DFT results

Within HSE, Al on Sb's site in BaAl2Sb2O7 [R32] (remark: further charges may be stable) is found to have a transition level ε(0/2-) measured from the VBM of 4.30 eV and a transition level ε(0/2-) measured down from the CBM of 0.15 eV.

O-site C in delafossite copper indium oxide was studied in HSE (remark: further charges may be stable), where its transition level ε(0/1-) measured from the VBM equals 1.03 eV and its transition level ε(0/1-) measured down from the CBM equals 0.66 eV.

Within HSE, H at an interstitial site in cubic ordered Hg0.25Cd0.75Se [P-43m, cubic] is found to have a transition level ε(1+/0) measured from the VBM of 1.07 eV and a transition level ε(1+/0) measured down from the CBM of 0.00 eV.

Within DD-RSH-CAM, N vacancy in Ca3PN [Pm-3m] (remark: further charges may be stable; The perfect crystal gains by a distortion that a defect or a carrier set off in another calculation, so it is probably unstable at 0 K, and these numbers are for the undistorted form) is found to have a transition level ε(2+/1+) measured from the VBM of 0.92 eV, a transition level ε(2+/1+) measured down from the CBM of 0.93 eV, a transition level ε(1+/0) measured from the VBM of 1.85 eV and a transition level ε(1+/0) measured down from the CBM of 0.00 eV.

O-site N in monoclinic strontium metaniobate (at (0.45, 0.64, 0.71) on a 4e lattice site) was studied in r2SCAN with HSE06 band edges, where its transition level ε(3+/2+) measured from the VBM equals 1.82 eV and its transition level ε(3+/2+) measured down from the CBM equals 2.72 eV.

Within DD-RSH-CAM, O-site S in ε-bismuth oxide (at (0.13, 0.06, 0.83) on a 8e lattice site) (remark: further charges may be stable) is found to have a transition level ε(0/2-) measured from the VBM of 3.83 eV and a transition level ε(0/2-) measured down from the CBM of 0.12 eV.

Within r2SCAN with HSE06 band edges, O vacancy in SmOF [R-3m] (remark: further charges may be stable; 4f levels left out) is found to have a transition level ε(1-/2-) measured from the VBM of 5.71 eV and a transition level ε(1-/2-) measured down from the CBM of 0.53 eV.

Antisite Au on the Ba sublattice in orthorhombic AuAgBa4O6 [Cmcm, orthorhombic] (8g site at (0.15, 0.93, 0.25)) was studied in HSE (remark: further charges may be stable), where its transition level ε(0/1-) measured from the VBM equals 0.58 eV, its transition level ε(0/1-) measured down from the CBM equals 2.49 eV, its transition level ε(1-/3-) measured from the VBM equals 2.53 eV and its transition level ε(1-/3-) measured down from the CBM equals 0.53 eV.

Within r2SCAN with HSE06 band edges, Nb-site Ti in tetragonal NbGaSr2O6 [I4/m, tetragonal] is found to have a transition level ε(0/1-) measured from the VBM of 0.89 eV and a transition level ε(0/1-) measured down from the CBM of 4.06 eV.

Within r2SCAN with HSE06 band edges, N-site C in tetragonal magnesium tin nitride [I-42d, tetragonal] is found to have a transition level ε(1+/0) measured from the VBM of 0.60 eV, a transition level ε(1+/0) measured down from the CBM of 1.58 eV, a transition level ε(0/1-) measured from the VBM of 1.77 eV and a transition level ε(0/1-) measured down from the CBM of 0.40 eV.

Within r2SCAN+rVV10 with HSE06 band edges, Ag-site Sr in kesterite SnZnCuAgSe4 is found to have a transition level ε(1+/0) measured from the VBM of 0.78 eV and a transition level ε(1+/0) measured down from the CBM of 0.01 eV.

Experiment gives Si (Fd-3m) a defect level above the valence band of 0.17 eV (for Al, donor, interstitial, after irradiation). Al at an interstitial site in diamond cubic silicon [Fd-3m, cubic] was studied in r2SCAN with HSE06 band edges (remark: further charges may be stable), where its transition level ε(1+/0) measured from the VBM equals 1.12 eV and its transition level ε(1+/0) measured down from the CBM equals 0.03 eV.

N on O's site in ZrGeO4 [I41/a] was studied in HSE, where its transition level ε(1+/0) measured from the VBM equals 1.23 eV, its transition level ε(1+/0) measured down from the CBM equals 4.55 eV, its transition level ε(0/1-) measured from the VBM equals 2.31 eV and its transition level ε(0/1-) measured down from the CBM equals 3.47 eV.

Li on Cd's site in CdZn2S3 [Cc] was studied in r2SCAN with HSE06 band edges, where its transition level ε(1+/1-) measured from the VBM equals 0.24 eV and its transition level ε(1+/1-) measured down from the CBM equals 2.58 eV.

A Br vacancy defect in monoclinic Hg2As3Br [C2/c, monoclinic] was studied in DD-RSH-CAM, where its transition level ε(1+/0) measured from the VBM equals 1.45 eV and its transition level ε(1+/0) measured down from the CBM equals 0.01 eV.

Within HSE, Ga-site Zn neighboring F at an interstitial site in wurtzite gallium nitride (remark: Zn_Ga–F_i can rearrange into a lower defect) is found to have a transition level ε(0/1-) measured from the VBM of 1.31 eV, a transition level ε(0/1-) measured down from the CBM of 1.89 eV, a transition level ε(1-/2-) measured from the VBM of 1.45 eV and a transition level ε(1-/2-) measured down from the CBM of 1.75 eV.

Within r²SCAN, Si-site P neighboring Si-site P in zinc blende Si0.5Ge0.5 (compositionally ordered alloy) (remark: P_Si–P_Si(+2) can rearrange into a lower defect; P_Si–P_Si can rearrange into a lower defect) is found to have a transition level ε(2+/1+) measured from the VBM of 0.64 eV.

Within r2SCAN with HSE06 band edges, C on O's site in InSiO3 [P-31m] is found to have a transition level ε(4+/2+) measured from the VBM of 1.45 eV, a transition level ε(4+/2+) measured down from the CBM of 2.90 eV, a transition level ε(2+/0) measured from the VBM of 1.96 eV, a transition level ε(2+/0) measured down from the CBM of 2.39 eV, a transition level ε(0/1-) measured from the VBM of 2.09 eV and a transition level ε(0/1-) measured down from the CBM of 2.26 eV.

Within HSE, a Sc vacancy defect in monoclinic ScBiS3 [P2_1/m, monoclinic] is found to have a transition level ε(1-/3-) measured from the VBM of 0.72 eV and a transition level ε(1-/3-) measured down from the CBM of 1.10 eV.

Within DD-RSH-CAM, a native Y interstitial in orthorhombic yttrium oxyfluoride [Pnma, orthorhombic] is found to have a transition level ε(3+/2+) measured from the VBM of 5.65 eV, a transition level ε(3+/2+) measured down from the CBM of 2.86 eV, a transition level ε(2+/1+) measured from the VBM of 5.95 eV, a transition level ε(2+/1+) measured down from the CBM of 2.56 eV, a transition level ε(1+/0) measured from the VBM of 7.25 eV and a transition level ε(1+/0) measured down from the CBM of 1.26 eV.

Antisite As on the B sublattice in tetragonal B2AsP [P-4m2, tetragonal] was studied in DD-RSH-CAM, where its transition level ε(2+/1+) measured from the VBM equals 0.93 eV, its transition level ε(2+/1+) measured down from the CBM equals 0.86 eV, its transition level ε(1+/0) measured from the VBM equals 1.40 eV and its transition level ε(1+/0) measured down from the CBM equals 0.38 eV.

Within HSE, a Se vacancy defect in monoclinic Cd3Te2Se [Cc, monoclinic] is found to have a transition level ε(2+/0) measured from the VBM of 0.95 eV and a transition level ε(2+/0) measured down from the CBM of 0.52 eV.

Within r2SCAN with HSE06 band edges, a native Hf interstitial in tetragonal hafnium oxide (remark: further charges may be stable) is found to have a transition level ε(4+/3+) measured from the VBM of 4.23 eV, a transition level ε(4+/3+) measured down from the CBM of 2.14 eV, a transition level ε(3+/2+) measured from the VBM of 4.24 eV, a transition level ε(3+/2+) measured down from the CBM of 2.13 eV, a transition level ε(2+/1+) measured from the VBM of 4.65 eV and a transition level ε(2+/1+) measured down from the CBM of 1.72 eV.

Within r2SCAN with HSE06 band edges, N on S's site in Mg3HgS4 [Pmn21] (site 4b at 0.24 0.34 0.13) (remark: further charges may be stable) is found to have a transition level ε(3+/2+) measured from the VBM of 0.23 eV, a transition level ε(3+/2+) measured down from the CBM of 2.99 eV, a transition level ε(2+/1+) measured from the VBM of 0.52 eV, a transition level ε(2+/1+) measured down from the CBM of 2.70 eV, a transition level ε(1+/1-) measured from the VBM of 1.10 eV and a transition level ε(1+/1-) measured down from the CBM of 2.12 eV.

Sn-site Sb in monoclinic Sn2BaO3 [C2/c, monoclinic] was studied in DD-RSH-CAM (remark: further charges may be stable), where its transition level ε(1+/0) measured from the VBM equals 1.65 eV and its transition level ε(1+/0) measured down from the CBM equals 0.46 eV.

Interstitial Si in Ag2SiSe3 [P21/c] was studied in HSE, where its transition level ε(2+/0) measured from the VBM equals 0.69 eV, its transition level ε(2+/0) measured down from the CBM equals 1.00 eV, its transition level ε(0/1-) measured from the VBM equals 1.51 eV and its transition level ε(0/1-) measured down from the CBM equals 0.17 eV.

A Mg vacancy defect in alpha-magnesium orthogermanate (Wyck. 4a, frac. coords. 0 0 0) was studied in HSE, where its transition level ε(1-/2-) measured from the VBM equals 1.78 eV and its transition level ε(1-/2-) measured down from the CBM equals 3.69 eV.

Ag vacancy in AgMg2AlTe4 [I-42m] was studied in r2SCAN+rVV10 with HSE06 band edges (remark: further charges may be stable), where its transition level ε(0/1-) measured from the VBM equals 0.40 eV and its transition level ε(0/1-) measured down from the CBM equals 2.28 eV.

Antisite Ga on the As sublattice neighboring an As vacancy defect in zinc blende gallium arsenide was studied in HSE (remark: Ga_As–v_As can rearrange into a lower defect), where its transition level ε(2+/1+) measured from the VBM equals 0.01 eV, its transition level ε(2+/1+) measured down from the CBM equals 1.34 eV, its transition level ε(1+/0) measured from the VBM equals 0.46 eV, its transition level ε(1+/0) measured down from the CBM equals 0.89 eV, its transition level ε(0/1-) measured from the VBM equals 0.54 eV and its transition level ε(0/1-) measured down from the CBM equals 0.81 eV.

Zn-site Co in cubic ordered ZnTe0.125Se0.875 [F-43m, cubic] (at (0.13, 0.13, 0.13) on a 16e lattice site) was studied in r2SCAN with HSE06 band edges, where its transition level ε(0/1-) measured from the VBM equals 1.98 eV and its transition level ε(0/1-) measured down from the CBM equals 0.15 eV.

Within HSE, a vanadium vacancy defect in monoclinic VK3O3S [P2_1/m, monoclinic] (remark: further charges may be stable) is found to have a transition level ε(1+/0) measured from the VBM of 3.34 eV and a transition level ε(1+/0) measured down from the CBM of 1.00 eV.

Cu-site Mn in cuprite cuprous oxide was studied in HSE (remark: further charges may be stable), where its transition level ε(1+/0) measured from the VBM equals 1.37 eV and its transition level ε(1+/0) measured down from the CBM equals 0.66 eV.